crystal, space group, system, method, remark, result
ZrSiC2, P3m1, -, PET-OMat-S (machine-learned potential), -, formation energy -0.02 eV per atom
beta′-MoO3, -, biaxially strained by -1% in the (001) plane, MACE-MPA-0 (machine-learned potential), doubtful, "energy relative to the unstrained cell 0.587 meV/atom; mean in-plane stress, positive in tension -0.653 GPa"
Si5Ge2Sn3, "Cm, monoclinic", biaxially strained by +1% in the (001) plane, GGA-PBEsol, -, longest distance from Sn to its first shell of neighbours 2.802 Å; strain normal to the (001) plane -0.789 %
Y3Pd4, "R-3, rhombohedral", at a pressure of 4 GPa, GGA-PBE, -, density of states within about 0.4 eV of the Fermi level 0.516 states/eV per atom